DFT results

Q: What does PBEsol ΔSCF on r²SCAN+rVV10 geometries give for a C atom (bonded to 3 F and C; one of 2 alike) of intact adsorbed hexafluoroacetylacetone (enol) on hydroxylated monoclinic HfO2(-111), with 2.3 terminal OH and 2.3 bridging OH per nm² (coverage 0.76 per nm²) (remark: not checked against measurements; at best metastable, as a reacted form is lower; a bond of the surface opens)?
A: The core-level C 1s binding-energy shift (relative to C bonded to 3 F and C in gaseous Hhfac, a mean over 2 such atoms) is -1.42 eV.

Q: What does PBEsol give for an In vacancy adjacent to Sc replacing In (VIn–ScIn) in c-indium oxide (most stable configuration on the diffusion path) (remark: a rival form or path lies close; not checked against measurements)?
A: The relaxation volume (charge -3, Fermi level at the valence band top) is 4.8 Å³ and the relaxation volume (charge -3, Fermi level at the conduction band bottom) is -11.1 Å³.

Q: What does HSE06 on r²SCAN geometries give for an In atom (bonded to 6 O at 2.13 to 2.27 Å) in non-crystalline In-Zn oxide of metal composition In:Zn = 1:3 (defect-free, melt-quenched sample 6) (remark: such values missed their lab check, which had only other elements; a learned potential made the glass)?
A: The quadrupole coupling C_Q of ¹¹⁵In is -135 MHz.

Q: What does r2SCAN give for an H atom (neighbours Zn at 1.61 Å (which has 3 O), Ga at 1.90 Å (5 O); nearest O at 2.55 and 2.55 Å) at an O vacancy with one H 2.2 Å away (charge -1; as H on metal; the missing O was bonded to 1 In, 1 Ga and 1 Zn; the metals nearest to the vacant site are In at 1.6 Å, Ga at 1.7 Å, Zn at 2.5 Å, Zn at 2.7 Å and Ga at 3.7 Å) in amorphous InGaZnO4 (remark: such values missed their lab check, which had only other elements; a learned potential made the glass; metals trap two of the electrons, and in HSE06 such forms are almost never as stable as charge +1)?
A: The quadrupole coupling C_Q of ²H is 0.061 MHz and the field-gradient asymmetry η is 0.32.

Task: estimate the TASK on r²SCAN geometries result for tellurium-doped P6₃mc AlN with 1.39% substitution on the nitrogen sublattice (6.7×10²⁰ dopant atoms/cm³) (dopants neutral and periodically arranged, cell fixed at undoped r2SCAN, Wyckoff site symmetry m, no SOC) (remark: not checked against measurements).
Answer: shift of the valence band edge on doping (aligned at the host's cores) -0.113 eV, spectral weight kept by the valence band edge 78 %, share of the valence band edge on Te 3.0 %, spin splitting of the valence band edge (minority minus majority) 0.010 eV, shift of the conduction band edge on doping (aligned at the host's cores) -0.034 eV and spectral weight kept by the conduction band edge 78 %

Task: estimate the harmonic transition-state theory on RPBE//rev-vdW-DF2 result for CF2CCHC(CF2)O* → CFCCHC(CF2)O* + F* on θ-CuAl2(101) (Al/Cu-terminated) (remark: the surface itself rearranges).
Answer: log10 of the backward rate constant in s⁻¹ (300 °C, per site at unit coverages) -3.9

Task: estimate the r²SCAN+rVV10 result for a Mg monomer on Cu(111).
Answer: distance to the nearest Cu atom (at the easiest hop's saddle) 2.48 Å, height above the clean surface's outermost atom (at the easiest hop's saddle) 2.04 Å, Bader charge (at the easiest hop's saddle) 1.09 e and magnitude of its Hirshfeld spin moment (at the easiest hop's saddle) 0.00 μB

Task: estimate the RPBE//rev-vdW-DF2 result for N2H4* → NH2NH* + H* on Mo(321) already carrying 7.2 × 10¹⁴ Cl adatoms/cm² (slab cell with a surface area of 1.11 nm²) (remark: not checked against measurements).
Answer: reaction energy (each species adsorbed separately) -0.24 eV

Q: What does ωB97M-V/SMD//B3LYP-D4 with no outer waters give for [Pt(C6H5N3)(OH)4(H2O)](aq) (octahedral, singlet, ligand bound by 1 ring N, protonated at ring N; ligand, in any protonation state: benzotriazole)?
A: The Wiberg bond order from Pt to the ligand's ring N is 0.38, the lowest Wiberg bond order from Pt to hydroxide is 0.46, the highest Wiberg bond order from Pt to hydroxide is 0.61 and the Wiberg bond order from Pt to water is 0.27.

Task: estimate the r2SCAN result for an O atom (bonded to 2 Ga and 1 Zn; 3.64 Å from the defect) at interstitial H (charge -1; as a hydroxyl; nearest metals Zn at 2.3 Å, Ga at 2.4 Å, Zn at 2.9 Å, Ga at 2.9 Å and Ga at 3.1 Å) in non-crystalline Ga-Zn oxide of metal composition Ga:Zn = 2:1 (remark: not checked against measurements; a learned potential made the glass; metals trap two of the electrons; includes a lasting rearrangement of the glass; without the cell's charged background, about 0.2 eV higher per unit of positive charge; with the core hole its sign may differ).
Answer: initial-state O 1s binding-energy shift (relative to its element's mean in the defect-free film) -0.03 eV and initial-state O 1s binding-energy shift (relative to the same atom without the defect) -0.20 eV

Task: estimate the r²SCAN+rVV10 result for a wurtzite Al0.67Sc0.33N(0001) film sandwiched between two Ir(111) electrodes under short-circuit boundary conditions (8 cation planes thick, ordered alloy with zigzag chains of the rarer cation, fcc Ir strained to fit the film, abrupt single-domain model, polarized from bottom to top, with one N vacancy in the outermost layer at the top interface, one per 55 Å², neutral cell, planes counted from the interface that the polarization points away from) (remark: not checked against measurements).
Answer: mean cation Bader charge in cation plane 7 2.22 e and mean cation Bader charge in cation plane 8 2.11 e

Task: estimate the TASK on r²SCAN+rVV10 geometries result for the short-circuited W(110)/Pca2_1-HfO2(001)/W(110) heterostructure (8 cation planes thick, bcc W strained to fit the film, abrupt single-domain model, polarization counted from cubic fluorite, with 1/2 O removed for each outermost cation at its top interface) (remark: not checked against measurements; such voltages were far off in lab checks, mostly with the wrong sign).
Answer: built-in voltage (top electron barrier minus bottom, at zero displacement field) -0.44 V